Simulation summary

Σ83 (735)[11-2] symmetric tilt grain boundary in diamond-cubic Ge
functional: DFT-r2SCAN
remark: may depend on the cell's size
shortest Ge-Ge distance: 2.36 Å